Calculated properties

We ran RPBE-D3//r2SCAN+rVV10 on atomic H adsorbed on Si(110), with one H on each top Si atom (coverage 0.80 per nm², reacted: H2 (with H from the surface, unbound)) (remark: not checked against measurements; other products may be lower) and found that its reactive chemisorption energy, gas-phase reference (negative = exothermic) is -1.29 eV.
When acetylacetone (enol) adsorbed on bare α-Al2O3(0001) (coverage 0.73 per nm², reacted: split into C5H7O2 (on Al) and H (on O), 1 O-H bond opened) is calculated with r2SCAN+rVV10 (remark: other products may be lower), the reactive chemisorption energy, gas-phase reference (negative = exothermic) is -3.13 eV.
When NH2 adsorbed on Ru(0001), with a full layer of H in fcc hollows (coverage 0.99 per nm², reacted: NH3 (with H from the surface, on Ru)) is calculated with RPBE (remark: not checked against measurements; other products may be lower), the reactive chemisorption energy, gas-phase reference (negative = exothermic) is -2.29 eV.
We ran r2SCAN+rVV10 on 2,2,6,6-tetramethyl-3,5-heptanedione (enol) adsorbed on amorphous Si3N4 with 4.3 NH2 and 4.3 NH per nm² (coverage 0.43 per nm², reacted: 1 of its O on 1 Si, 1 of its C on 1 N, inserted into a surface bond, and in the surface 1 Si-N bond opened) (remark: not checked against measurements; one small patch, and a learned potential made the glass; the surface is metastable, as it has a lower form; other products may be lower) and found that its reactive chemisorption energy, gas-phase reference (negative = exothermic) is -0.88 eV.
We ran r2SCAN+rVV10 on benzaldehyde adsorbed on α-cristobalite SiO2(101) with 2.4 OSiMe3 and 2.4 OH per nm² (coverage 0.61 per nm², reacted: C8H9O (with CH3 from the surface, on Si)) (remark: not checked against measurements; one of several forms of this termination; other products may be lower) and found that its reactive chemisorption energy, gas-phase reference (negative = exothermic) is -2.06 eV.
We ran r2SCAN+rVV10 on Hf(NMe2)4 adsorbed on Ge(100)-(2×1), with one OH and one H on each dimer, and every OH on the same side of the row (coverage 0.78 per nm², reacted: HfC8H26N4O (with H2O from the surface, on Ge and O)) (remark: not checked against measurements; other products may be lower) and found that its reactive chemisorption energy, gas-phase reference (negative = exothermic) is -2.71 eV.
We ran HSE06-D3//r2SCAN+rVV10 on MoF6 adsorbed at the bare (-111) face of monoclinic HfO2 (coverage 0.76 per nm², reacted: split into MoF5 (on Hf and O) and F (on Hf), 1 Mo-F bond opened) (remark: not checked against measurements; other products may be lower) and found that its reactive chemisorption energy, gas-phase reference (negative = exothermic) is -3.27 eV.
We ran r2SCAN+rVV10 on SiMeCl3 adsorbed on bare Mo(110) (coverage 0.89 per nm², reacted: split into SiCH3 (on Mo) and 3 × Cl (on Mo), 3 Si-Cl bonds opened) (remark: this method missed its lab check; other products may be lower) and found that its reactive chemisorption energy, gas-phase reference (negative = exothermic) is -5.76 eV.
When SiH3(NEt2) adsorbed on hydroxylated anatase TiO2(001), with 4.7 terminal OH per nm² (coverage 0.78 per nm², reacted: SiC4H14N (with H from the surface, unbound)) is calculated with rev-vdW-DF2//r2SCAN+rVV10 (remark: not checked against measurements; the real surface's reconstruction is left out; other products may be lower), the reactive chemisorption energy, gas-phase reference (negative = exothermic) is -0.99 eV.
When Ta(NtBu)(NEt2)3 adsorbed on TiN(111), with a full layer of O in the places of the next N, and H on one O in three (coverage 0.62 per nm², reacted: TaC16H40N4 (with H from the surface, unbound)) is calculated with rev-vdW-DF2 (remark: not checked against measurements; an idealized termination; other products may be lower), the reactive chemisorption energy, gas-phase reference (negative = exothermic) is -1.72 eV.
We ran r2SCAN+rVV10 on NH3 on the AlN(0001) surface with 3/4 ML OH and 1/4 ML H2O on the top Al atoms (coverage 1.00 per nm², reacted: NH4 (with H from the surface, unbound)) (remark: not checked against measurements; the slab has an unscreened polarization field; the surface is metastable, as it has a lower form; other products may be lower) and found that its reactive chemisorption energy, gas-phase reference (negative = exothermic) is -0.88 eV.